Simulation summary

Q: What does the study of a defect (r2SCAN, against HSE06's band edges) give for Sc on V's site in scheelite-type ScVO4 (I41/a)?
A: The defect formation energy for a midgap Fermi level, minimized over the allowed atomic chemical potentials is 2.38 eV.